DFT results

crystal  symmetry  system  functional  remark  result
wurtzite GaN  P63mc  Pt on Ga's site  HSE  -  emission bandwidth at room temperature for electron capture by a center of charge +1 0.51 eV
3C-SiC  F$\bar{4}$3m, No. 216  Ca dopant on a C site (Ca$_\text{C}$)  HSE  a less sure level  emission bandwidth at room temperature for electron capture by a center of charge +3 0.28 eV
wurtzite CdSe  P63mc  Mo on Cd's site  DD-RSH-CAM  -  emission bandwidth at room temperature for electron capture by a center of charge +2 0.39 eV
monoclinic ordered In$_{0.125}$Al$_{0.875}$N  Cm, No. 8  Ta in an interstitial position (Ta$_\text{i}$), alloy with an ordered atomic arrangement  DD-RSH-CAM  a lower state may be missing; this method missed its lab check on levels  emission bandwidth at room temperature for electron capture by a center of charge +4 0.65 eV
zinc-blende ZnSe  F-43m  Sb on Zn's site  DD-RSH-CAM  -  emission FWHM at room temperature for hole capture in charge state 0 0.40 eV
B20 RuSi  -  Cr in an interstitial position (Cr$_\text{i}$)  HSE  an unsure finite-size correction; a lower state may be missing; a charge may not be stable; this method missed its lab check on levels  emission bandwidth at room temperature for electron capture by a center of charge +3 0.16 eV
alpha-Al2O3  R-3c  interstitial Na  DD-RSH-CAM  a lower state may be missing; this method missed its lab check on levels  emission FWHM at room temperature for hole capture in charge state 0 1.04 eV
alpha-Ga2O3  R-3c  Mn on Ga's site  DD-RSH-CAM  this method missed its lab check on levels  emission bandwidth at room temperature for electron capture by a center of charge +1 0.86 eV
rutile SnO2  -  Re replacing Sn  HSE  -  emission FWHM at room temperature for hole capture in charge state +1 0.63 eV
MgAl$_{2}$O$_{4}$ spinel  -  Hf dopant on a Mg site (Hf$_\text{Mg}$)  DD-RSH-CAM  -  emission FWHM at room temperature for hole capture in charge state +1 0.86 eV
tetragonal HfO$_{2}$  P4$_{2}$/nmc, No. 137  Mo in an interstitial position (Mo$_\text{i}$)  DD-RSH-CAM  a lower state may be missing; this method missed its lab check on levels  emission bandwidth at room temperature for electron capture by a center of charge +3 0.67 eV
monoclinic Al$_{7}$BN$_{8}$  Cm, No. 8  O in an interstitial position (O$_\text{i}$), alloy with an ordered atomic arrangement  DD-RSH-CAM  a lower state may be missing; the guest may have taken a host atom's site; this method missed its lab check on levels  emission bandwidth at room temperature for electron capture by a center of charge +1 0.87 eV